Calculated properties

- SnGe4Si (space group P3m1): PET-MAD-S 1.6 (machine-learned potential) formation energy 0.06 eV/atom
- TlAlBr4 (space group C2/m), two-dimensional crystal, 1 layer: rev-vdW-DF2 formation energy -1.13 eV/atom
- ScGaO3 (space group R-3): DFT-PBEsol formation energy -2.74 eV/atom
- YGa2Sc9N12 (space group C2/m): DFT-PBE formation energy -1.52 eV/atom
- Al6P3As2Sb (space group C2): SevenNet-0 (machine-learned potential) formation energy -0.50 eV/atom
- SrBi2O6 (space group P-31m): SevenNet-l3i5 (machine-learned potential) formation energy -1.37 eV/atom
- ordered Cs0.5Rb1.5Se3 (space group Cm): DFT-PBE formation energy -0.82 eV/atom
- HfZrTi2Ge4Si4 (space group C222): PET-OMAD-S (machine-learned potential) formation energy -0.56 eV/atom
- In4Sb3N (space group P-43m): MACE-MPA-0 (machine-learned potential) formation energy 0.05 eV/atom
- K3RbSeS4 (space group R3m): DFT-PBE formation energy -0.68 eV/atom
- tetragonal BaO2: optB86b-vdW (remark: doubtful: it includes the strain energy of another functional's geometry) formation energy -2.18 eV/atom [observed: formation enthalpy = -629.7 kJ/mol (298 K)]
- HfSnS2Se2 (space group C2/m), sheet, 1 layer: PBE+D3(BJ) formation energy -0.82 eV/atom